Calculated properties

[HSE06 hybrid DFT] V_As defect in the interface region of Al2O3 on In0.5Ga0.5As(110), 9.1 Å into the In0.5Ga0.5As from interface 2, the lower (110) face of In0.5Ga0.5As against Al2O3, at a site bonded to 2 Ga + 2 In (remark: one site in one model; the defect moves or rebonds away from this site; this method missed its lab check): effective correlation energy U (charge -2) = -0.17 eV
[DFT (PBEsol)] perovskite CaTiO3 with 6 Nd for Ca and 6 Al for Ti in 8 formula units, one quasi-random cell, stress-free, space group Pm, pseudocubic axes a ≤ b ≤ c, single domain at 0 K and fixed strain (remark: not checked against measurements; r2SCAN+rVV10 overestimates undoped CaTiO3's permittivity): permittivity between fields of ±1 MV/cm (along a) = 32.0, polarization induced by 1 MV/cm (along a) = 2.75 μC/cm², energy density stored at 1 MV/cm (along a) = 1.37 J/cm³
[RPBE ΔSCF on r2SCAN+rVV10 geometries] clean (010)-oriented NiSi surface (Pnma convention, b shorter than a and c), surface Si atom (bonded to 4 Ni, and to N of the adsorbate; level with the adsorbate-free surface's top heavy atom) beside intact adsorbed NMe3, coverage 0.89 per nm² (remark: its lab check passed, but had no case like this; the thin slab distorts; the surface is metastable, as it has a lower form): core-level Si 2p3/2 binding energy (from the Fermi level, calibrated to one measured line) = 100.08 eV, core-level Si 2p3/2 binding-energy shift (relative to the substrate's own line) = 0.41 eV
[DFT (PBEsol)] isolated Au adatom at the A step of stepped Pd(111) (square microfacet) (remark: the same calculation in r2SCAN+rVV10 missed its lab check on metal adatoms): adsorption energy at the step's foot, from the free atom (negative if bound) = -3.900 eV